DFT results

| crystal | symmetry | case | method | remark | result |
|---|---|---|---|---|---|
| 5-atom Ru nanocluster on a bare rutile TiO2(110) support | - | unreacted with the surface | r²SCAN+rVV10 | this method missed its lab check; depends on the slab's thickness | energy of the heaped or upright form less the flat-lying form -1.14 eV |
| gas-phase reaction GeCl3(OEt) → GeCl3 + OEt | - | - | CCSD(T)//PBE0-D3(BJ) | not checked against measurements | bond dissociation enthalpy at 298 K 374.1 kJ/mol |
| gas-phase reaction ZnMe(NHtBu) → ZnMe + NHtBu | - | - | PBE0-D3(BJ) | - | Zn-N distance to the leaving ligand in the reactant 1.804 Å; total Wiberg-Mayer bond order to the leaving ligand 0.50; relaxed force constant of the bond that breaks 344 N/m; Bader charge on the leaving ligand in the reactant -0.56 e; electronic dissociation energy to unrelaxed fragments 332 kJ/mol |
| planar-constrained hexagonal h-GaN with 33.3% of the cations replaced by La | - | clamped to the wurtzite phase's (0001) plane at +1% biaxial strain, one quasi-random Ga32La16N48 cell | r²SCAN+rVV10 | not checked against measurements | energy relative to the wurtzite film 301.4 meV per formula unit |
| CHCH(O)CHCHC/W(110) | - | - | rev-vdW-DF2 | this method missed its lab check | formation energy (against CH4(g), H2O(g) and H2(g)) 3.13 eV |
| Cl-covered Si0.5Ge0.5(100)-(2×1) in which both atoms of every dimer carry one Cl each | - | reaction Cl* + Ge2H6 → H* + GeH2(GeH3)Cl, 1.22 nm² cell, gas at 10 Pa | transition-state theory on ωB97M-V//r²SCAN+rVV10 | r2SCAN+rVV10 missed its lab check on sticking probabilities; a lower path may exist; a lower, reacted state exists; one random arrangement of the alloy | Arrhenius activation energy of the reaction from the adsorbed state (250 °C) 1.46 eV; log10 of the rate constant of the reaction from the adsorbed state in s⁻¹ (250 °C) -2.5; log10 of the reverse rate constant in s⁻¹ (250 °C) 0.1; log10 of the reaction probability per collision (250 °C) -16.1 |
| Nb on Ti's site in free-standing monolayer TiS3 | - | - | hybrid DFT (HSE06) | such sites, shapes and spins missed their lab check | net spin moment (charge +1) 0.0 μB; distance from the Nb atom to its nearest neighbour, S (charge +1) 2.45 Å; Bader charge of the Nb atom (charge +1) 1.99 e; net spin moment (charge 0) 1 μB; distance from the Nb atom to its nearest neighbour, S (charge 0) 2.49 Å; Bader charge of the Nb atom (charge 0) 1.85 e |
| the reaction Zr(CH2)* → Zr* + CH2* on Si-terminated ZrSi2(021) (axes c < a < b) | - | - | r²SCAN+rVV10//rev-vdW-DF2 | this method puts whole depositions too far uphill | reaction energy (each species adsorbed separately) -0.05 eV |
| the gas-phase reaction SiH2I2 → SiHI + HI | - | - | r²SCAN-D4//PBE0-D3(BJ) | the same calculation in ωB97M-V missed its lab check on main-group barriers; the saddle lies below the separated products | activation enthalpy at 298 K (one step) 248.6 kJ/mol |
| In cluster with 2 atoms on Ta(110) | - | lowest form found, unreacted with the surface | r²SCAN+rVV10 | this method missed its lab check | binding energy per atom against isolated adatoms (positive if bound) 0.09 eV; energy to detach one atom as an isolated adatom 0.17 eV; binding energy per atom against free atoms (positive if bound) 3.26 eV |
| Mo(110) (clean surface) | - | reaction [C4H7O]* + Mo(cht)(CO)3 → [C4H7O]Mo(cht)(CO)2* + CO (Mo(cht)(CO)3 = tricarbonyl(cycloheptatriene)molybdenum) at a full inhibitor layer of butanal (bound by butanal → C4H7O* + ½ H2; 5.9 per nm²), less one molecule per cell,, 1.54 nm² cell, gas at 10 Pa | transition-state theory on r²SCAN+rVV10 | not checked against measurements; a spectator ligand has slipped on or left its metal; an unconfirmed saddle; with estimated vibrations | Arrhenius activation energy of the reaction from the adsorbed state (250 °C) 2.46 eV; log10 of the prefactor of the reaction from the adsorbed state in s⁻¹ (250 °C) 9.7; log10 of the rate constant of the reaction from the adsorbed state in s⁻¹ (250 °C) -14.0; log10 of the reverse rate constant in s⁻¹ (250 °C) -0.2; log10 of the reaction probability per collision (250 °C) -26.7 |
| BH3 adsorbed on Ir(211) | - | - | optB88-vdW//rev-vdW-DF2 | the same calculation in rev-vdW-DF2 missed its lab check on binding energies; some starts fell apart, so it may be short-lived | harmonic free energy of adsorption at 10 Pa (200 °C) -1.08 eV; harmonic free energy of adsorption at 10 Pa (300 °C) -0.84 eV; harmonic free energy of adsorption at 10 Pa (400 °C) -0.60 eV |
| non-crystalline Si3N4 with 4.3 surface NH2 and 4.3 surface NH per square nanometer | - | benzoic acid adsorbed, 1.16 nm² cell | r²SCAN+rVV10 | not checked against measurements; one patch of a glass that a learned potential made; the slab has a lower form | molecular adsorption energy (negative if bound) -1.18 eV |
| ordered Hf0.5Zr0.5O2 | Pc, #7 | N interstitial, polar orthorhombic phase, Hf and Zr in alternate (001) planes, charge +2, spin 1/2, about C1 symmetry, nucleus: Hf with 7 O at 1.97 to 2.27 Å and 1 N at 2.37 Å, 2.37 Å from the atom with the most spin | PBEsol on HSE06 geometries | the isotropic part lacks core polarization | isotropic ¹⁷⁷Hf hyperfine coupling a -1.13 MHz; axial ¹⁷⁷Hf hyperfine coupling b (A∥ = a + 2b) 2.27 MHz |
| free pair of neutral helium and zinc atoms | - | lowest electronic state found, classical scattering by the repulsive part of the potential, by centre-of-mass energy | scalar-relativistic MP2 | not checked against measurements | momentum-transfer cross section (at 100 eV) 1.25 Å²; momentum-transfer cross section (at 300 eV) 0.587 Å²; momentum-transfer cross section (at 1000 eV) 0.230 Å²; momentum-transfer cross section (at 3000 eV) 0.0832 Å² |
| amorphous form of InGaZnO4 | - | O atom (bonded to 1 In, 1 Ga and 1 Zn; 3.91 Å from the defect) at interstitial H (charge -1; as H on metal; nearest metals In at 1.9 Å, Zn at 2.1 Å, Ga at 2.1 Å, Zn at 2.3 Å and In at 3.1 Å) | LAK on r²SCAN geometries | such values missed their lab check; a learned potential made the glass; usually not the lowest form at this charge | quadrupole coupling C_Q of ¹⁷O 5.44 MHz |